First-principles data

At the r²SCAN+rVV10 level, InSb2Se [Cm] shows a bulk elastic modulus of 33 GPa.
According to r²SCAN+U, tetragonal HfGeVO6 [P42nm] has a bulk elastic modulus of 236 GPa.
At the DFT (r2SCAN) level, cubic Ni2NbIn [Fm-3m] shows a bulk elastic modulus of 183 GPa.
According to r²SCAN+rVV10, NaGaTe2 [I4/mcm] has a bulk elastic modulus of 27 GPa.
At the r²SCAN+rVV10 level, monoclinic Rb2(O2)Br [C2/m] shows a bulk elastic modulus of 19 GPa.
According to DFT (r2SCAN), orthorhombic Mg2Ga6Sn [Imm2] has a bulk elastic modulus of 56 GPa.
At the DFT (r2SCAN) level, cubic Ba6HfO8 [Fm-3m] shows a bulk elastic modulus of 80 GPa.
According to DFT (r2SCAN), Nb3Fe8Ir [P3m1] has a bulk elastic modulus of 175 GPa.
At the DFT (r2SCAN) level, Sc5Ru2 [C2/c] shows a bulk elastic modulus of 80 GPa.
At the DFT (r2SCAN) level, orthorhombic BaCuTe2O7 [Ama2] shows a bulk elastic modulus of 90 GPa.
At the r²SCAN+U level, triclinic FeTi(PO4)2 [P1] shows a bulk elastic modulus of 133 GPa.
At the DFT (r2SCAN) level, orthorhombic VW2Mo [Immm] shows a bulk elastic modulus of 279 GPa.
According to DFT (r2SCAN), orthorhombic Sc2ZrNi4Ge4 [Immm] has a bulk elastic modulus of 148 GPa.
According to r²SCAN+rVV10, rhombohedral Li2ReCl6 [R-3] has a bulk elastic modulus of 19 GPa.
At the DFT (r2SCAN) level, orthorhombic MgCu6Al6 [Immm] shows a bulk elastic modulus of 120 GPa.
According to DFT (r2SCAN), hexagonal ZrTe [P-6m2] has a bulk elastic modulus of 100 GPa.
At the DFT (r2SCAN) level, orthorhombic MgPt2Ge [Cmcm] shows a bulk elastic modulus of 146 GPa.
According to DFT (r2SCAN), rhombohedral MgAg3Au2 [R32] has a bulk elastic modulus of 109 GPa.
At the DFT (r2SCAN) level, rhombohedral Mg2Fe3Sb [R-3m] shows a bulk elastic modulus of 92 GPa.
At the r²SCAN+U level, Sr6Ni5O15 [R32] shows a bulk elastic modulus of 117 GPa.
At the DFT (r2SCAN) level, MoIrPt [Imm2] shows a bulk elastic modulus of 314 GPa.
According to DFT (r2SCAN), Sc2MgRh3 [P-3m1] has a bulk elastic modulus of 143 GPa.
According to DFT (r2SCAN), tetragonal Zr2InAl2 [P4/mbm] has a bulk elastic modulus of 106 GPa.
According to DFT (r2SCAN), Ba3Ga2ZrO8 [P-3m1] has a bulk elastic modulus of 105 GPa.
At the DFT (r2SCAN) level, tetragonal LaScGa [P4/nmm] shows a bulk elastic modulus of 54 GPa.
At the r²SCAN+U level, orthorhombic V2O3F [Imma] shows a bulk elastic modulus of 152 GPa.
At the DFT (r2SCAN) level, tetragonal CaHfV2O8 [I-4m2] shows a bulk elastic modulus of 152 GPa.
At the DFT (r2SCAN) level, orthorhombic Ca3Ge [Cmcm] shows a bulk elastic modulus of 28 GPa.
At the DFT (r2SCAN) level, hexagonal SrMg3Cu2 [P6/mmm] shows a bulk elastic modulus of 45 GPa.
At the DFT (r2SCAN) level, MgAg9In2 [P4/mmm] shows a bulk elastic modulus of 91 GPa.
According to DFT (r2SCAN), tetragonal Ca2CoPt3Si4 [P-4m2] has a bulk elastic modulus of 131 GPa.
According to r²SCAN+U, monoclinic BaFe(PO4)2 [C2/m] has a bulk elastic modulus of 59 GPa.